Crystal  Case  Functional  Remark  Result
bare Ru(0001) slab  reaction [C2H3O2]* + Ru(PhEt)(Et-chd) → [C2H3O2]Ru(PhEt)* + Et-chd (Ru(PhEt)(Et-chd) = (1-ethyl-1,4-cyclohexadiene)(ethylbenzene)ruthenium) at a full inhibitor layer of acetic acid (bound by AcOH → C2H3O2* + ½ H2; 7.6 per nm²), less one molecule per cell,, supercell area of 1.57 nm²  r2SCAN+rVV10  not checked against measurements; from a constrained structure, not a true saddle  transition-state energy (relative to the separated reactants) 1.76 eV; activation barrier (from the adsorbed state) 2.36 eV
amorphous Al2O3 surface bearing 7.2 OH groups per nm²  reaction O-H* + Mo(PhEt)2 → O-Mo(PhEt)(PhEt·H)* (Mo(PhEt)2 = bis(ethylbenzene)molybdenum) at a full inhibitor layer of bis(dimethylamino)dimethylsilane (bound by SiMe2(NMe2)2 + H* → SiC4H12N* + C2H7N; 1.8 per nm²), supercell area of 1.11 nm²  HSE06-D3(BJ)//r2SCAN+rVV10  not checked against measurements; a spectator ligand has slipped on or left its metal; an unconfirmed saddle; one patch of a glass that a learned potential made; the slab has a lower form  transition-state energy (relative to the separated reactants) 2.51 eV; shift of the transition-state energy by the inhibitor (inhibited less uninhibited surface, each at its best site) 2.15 eV
SiO2 (amorphous, Si:OH = 6:1, model formula Si36O75H6)  reaction Si-OH + H2O → Si-OH + H2O of one molecule with one Si-OH bond, mean of representative bonds, n = 3  r2SCAN on r2SCAN+rVV10 geometries  barely checked against measurements; the glass is a bond-switching model; probably about 0.2 eV too low, to judge by coupled cluster on molecules  transition-state energy (relative to the free gas and the empty glass) 1.08 eV
disordered RuO2 layer on Ru(0001), with 3.8 OH per nm² (a model of ruthenium's native oxide)  reaction RuO4 → RuO3* + O*, supercell area of 1.57 nm²  r2SCAN+rVV10  this method missed its lab check on barriers; one patch of a glass that a learned potential made  transition-state energy (relative to the separated reactants) -1.69 eV
vitreous Si2N2O  reaction Si-N + HBr → Si-Br + H-N of one molecule with one Si-N bond, one bond picked for low TS energy, r = 1.73 Å, attacked Si coordination: 1 O + 3 N, leaving N coordination: 3 Si (93°, 156° to the bond)  r2SCAN+rVV10  barely checked against measurements; a learned potential made the glass; probably about 0.2 eV too low, to judge by coupled cluster on molecules; the highest of 2 saddles; the attacked bond doesn't fully break; a higher saddle may lie on the way  transition-state energy (relative to the free gas and the empty glass) 1.11 eV; activation barrier (from the molecule's lowest state beside the bond) 0.49 eV
vitreous Hf2Si2O5N2  reaction Hf-O + H2O → Hf-OH + H-O of one molecule with one Hf-O bond, at one 1.89 Å bond picked as typical, with the attacked Hf bonded to 3 O and 2 N, and the leaving O to 1 Si and 1 Hf at an angle of 157° to the bond  PBE0-D3(BJ) on r2SCAN+rVV10 geometries  barely checked against measurements; a learned potential made the glass; probably about 0.2 eV too low, to judge by coupled cluster on molecules; the search is unsure in glasses with a metal; the attacked bond doesn't fully break  transition-state energy (relative to the free gas and the empty glass) 1.08 eV; activation barrier (from the molecule's lowest state beside the bond) 1.47 eV
amorphous Si3N4, surface groups: 4.3 NH2/nm² + 4.3 NH/nm²  reaction N-H* + HfCpCl3 → N-Hf(C5H5)Cl2* + HCl (HfCpCl3 = trichloro(cyclopentadienyl)hafnium) at a full inhibitor layer of acetic acid (bound by AcOH + NH2* → C2H3O2* + NH3; 4.3 per nm²), less one molecule per cell,, supercell area of 1.16 nm²  ωB97M-V//r2SCAN+rVV10  not checked against measurements; its edge-sharing tetrahedra may be unusually reactive; one patch of a glass that a learned potential made; the slab has a lower form  transition-state energy (relative to the separated reactants) 0.02 eV; activation barrier (from the adsorbed state) 1.73 eV; shift of the transition-state energy by the inhibitor (inhibited less uninhibited surface, each at its best site) 0.74 eV; reaction energy (from the separated reactants to the adsorbed products) -0.05 eV; reaction energy (from the separated reactants to the separated products) -0.29 eV
bare W(110) slab  reaction Hf(NMe2)4 → C8H23HfN4* + H* (by C-H scission; Hf(NMe2)4 = tetrakis(dimethylamido)hafnium) at a full inhibitor layer of isopropanol (bound by iPrOH → C3H7O* + ½ H2; 4.0 per nm²), supercell area of 1.48 nm²  optB88-vdW//r2SCAN+rVV10  not checked against measurements  transition-state energy (relative to the separated reactants) 0.76 eV; activation barrier (from the adsorbed state) 1.65 eV; shift of the transition-state energy by the inhibitor (inhibited less uninhibited surface, each at its best site) 3.69 eV
amorphous SiO2 surface bearing 4.1 OH groups per nm²  reaction O-H* + Ru(chd)(CO)3 → O-Ru(CO)3(chd·H)* (Ru(chd)(CO)3 = tricarbonyl(1,3-cyclohexadiene)ruthenium) at a full inhibitor layer of bis(dimethylamino)dimethylsilane (bound by SiMe2(NMe2)2 + H* → SiC4H12N* + C2H7N; 2.1 per nm²), supercell area of 1.45 nm²  HSE06-D3(BJ)//r2SCAN+rVV10  not checked against measurements; from a constrained structure, not a true saddle; one patch of a glass that a learned potential made; the slab has a lower form  transition-state energy (relative to the separated reactants) 4.08 eV; activation barrier (from the adsorbed state) 4.87 eV; shift of the transition-state energy by the inhibitor (inhibited less uninhibited surface, each at its best site) 4.22 eV
amorphous Ta2O5 surface bearing 4.7 OH groups per nm²  reaction Ru(tmm)(CO)3 → Ru(tmm)(CO)2* + CO (Ru(tmm)(CO)3 = tricarbonyl(trimethylenemethane)ruthenium) at a full inhibitor layer of bis(dimethylamino)dimethylsilane (bound by SiMe2(NMe2)2 + H* → SiC4H12N* + C2H7N; 3.1 per nm²), less one molecule per cell,, supercell area of 1.27 nm²  optB88-vdW//r2SCAN+rVV10  not checked against measurements; one patch of a glass that a learned potential made; other bonds change too; the slab has a lower form  transition-state energy (relative to the separated reactants) 1.02 eV; activation barrier (from the adsorbed state) 1.71 eV; shift of the transition-state energy by the inhibitor (inhibited less uninhibited surface, each at its best site) 0.47 eV; reaction energy (from the separated reactants to the adsorbed products) 0.69 eV; reaction energy (from the separated reactants to the separated products) 0.92 eV
bare Co(0001) slab  reaction Ru(EtCp)(NC4H4) → Ru(EtCp)* + NC4H4* (Ru(EtCp)(NC4H4) = (ethylcyclopentadienyl)(pyrrolyl)ruthenium), supercell area of 0.84 nm²  optB88-vdW//r2SCAN+rVV10  r2SCAN+rVV10 missed its lab check on barriers; from a constrained structure, not a true saddle  transition-state energy (relative to the separated reactants) -1.88 eV
bare Pt(111) slab  reaction MoO2Cl2 → MoO2Cl* + Cl*, supercell area of 1.07 nm²  rev-vdW-DF2//r2SCAN+rVV10  r2SCAN+rVV10 missed its lab check on barriers; a higher saddle may lie on the way; a lower path may exist; its electronic state is in doubt  transition-state energy (relative to the separated reactants) -1.09 eV
glassy phosphosilicate network of composition Si32P4O74 with 0.125 P atoms per Si  reaction P-O + H2O → P-OH + H-O of one molecule with one P-O bond, attack on P in one PO4 unit, breaking a representative 1.57 Å bond to the O that bridges 1 P and 1 Si at 132°  PBE0-D3(BJ) on r2SCAN+rVV10 geometries  barely checked against measurements; the glass is a bond-switching model; probably about 0.2 eV too low, to judge by coupled cluster on molecules; the highest of 2 saddles; the H passes by way of another atom; a higher saddle may lie on the way  transition-state energy (relative to the free gas and the empty glass) 1.60 eV; activation barrier (from the molecule's lowest state beside the bond) 2.18 eV
a-SiCN:H (39 at.% H, Si36N22C28H54)  reaction Si-H + HF → Si-F + H2 of one molecule with one Si-H bond, mean of representative bonds, n = 3  PBE0-D3(BJ) on r2SCAN+rVV10 geometries  barely checked against measurements; the glass is a bond-switching model; probably about 0.2 eV too low, to judge by coupled cluster on molecules  transition-state energy (relative to the free gas and the empty glass) 1.29 eV; activation barrier (from the molecule's lowest state beside the bond) 1.63 eV
bare Cu(111) slab  reaction [C4H9S]* + SiH3(NiPr2) → NiPr2* + [C4H9S]SiH3 (SiH3(NiPr2) = (diisopropylamino)silane) at a full inhibitor layer of butanethiol (bound by BuSH → C4H9S* + ½ H2; 6.1 per nm²), supercell area of 1.48 nm²  r2SCAN+rVV10  not checked against measurements; a surface atom is drawn up, over an unknown barrier; an inhibitor lifts off the surface, over an unknown barrier; from a constrained structure, not a true saddle  transition-state energy (relative to the separated reactants) 3.52 eV; activation barrier (from the adsorbed state) 3.88 eV
TiN(111), with a full layer of O in the places of the next N, and H on one O in three  reaction O-H* + MoOCl4 → O-MoOCl3* + HCl, 0.93 nm² cell  rev-vdW-DF2//r2SCAN+rVV10  r2SCAN+rVV10 missed its lab check on barriers; a lower path may exist  transition-state energy (relative to the separated reactants) -0.90 eV